Simulation summary

As2Sb2Se2STe3 (space group P-1); r²SCAN+D3(BJ); energy of mixing from As2Sb2S3Te3 and As2Sb2Se3Te3 in the C2/m structure 3.680 meV/atom